- Nb<sub>2</sub>Si<sub>6</sub>C<sub>5</sub>Ge<sub>3</sub> (P3m1, no. 156): rev-vdW-DF2 DOS within ~0.4 eV of E<sub>F</sub> 0.299 states/eV per atom